Calculated properties

the 180° domain wall on (010) in polar orthorhombic (Pca21) ZrO2, with the tetragonal pattern kept and the polar layers shifted by half a cell, at -1% biaxial strain across the polar axis by LDA on r2SCAN+rVV10 geometries (remark: not checked against measurements) -> domain wall formation energy (DWE) 287.2 mJ/m², wall-migration barrier for the entire wall advancing one step, each O staying in its own cation tetrahedron 24.7 mJ/m²